First-principles data

Q: What does r2SCAN+rVV10 give for La3SbSe2 (space group P-3m1)?
A: The states at the Fermi level is 0.45 per eV per atom.

Q: What does r²SCAN give for PdAuZn4 (space group C2/m)?
A: The states at the Fermi level is 0.36 per eV per atom.

Task: estimate the r²SCAN result for V13Fe3 (space group Amm2).
Answer: states at the Fermi level 0.93 per eV per atom

Task: estimate the r2SCAN+rVV10 result for La6PtSe5 (space group C2/m).
Answer: states at the Fermi level 0.43 per eV per atom

Task: estimate the r²SCAN result for ZrTa2B6 (space group P6/mmm).
Answer: states at the Fermi level 0.24 per eV per atom

Task: estimate the r²SCAN result for Fe6IrPt5 (space group Immm).
Answer: states at the Fermi level 0.36 per eV per atom

Task: estimate the r²SCAN result for V2MoMn3B4 (space group Amm2).
Answer: states at the Fermi level 0.39 per eV per atom

Q: What does r2SCAN+U give for LaMnO3 (space group Pm-3m)?
A: The states at the Fermi level is 0.098 per eV per atom.

Task: estimate the r²SCAN result for antiperovskite Sc3TlC.
Answer: states at the Fermi level 0.058 per eV per atom

Q: What does r²SCAN give for Tb10Mn13C18 (space group I-43m)?
A: The states at the Fermi level is 0.098 per eV per atom.

Task: estimate the r²SCAN result for PdCuSn2 (space group P-3m1).
Answer: states at the Fermi level 0.31 per eV per atom

Task: estimate the r²SCAN result for Sr3AuZn (space group Pmmn).
Answer: states at the Fermi level 0.75 per eV per atom

Task: estimate the r²SCAN result for Ta5W4Mn (space group P4/mmm).
Answer: states at the Fermi level 0.57 per eV per atom

Q: What does r²SCAN give for V5Cr4Fe (space group P4/mmm)?
A: The states at the Fermi level is 0.71 per eV per atom.

Q: What does r2SCAN+rVV10 give for La4SI5 (space group C2/m)?
A: The states at the Fermi level is 0.29 per eV per atom.

Q: What does r²SCAN give for Y2Pd2Ga (space group Immm)?
A: The states at the Fermi level is 0.53 per eV per atom.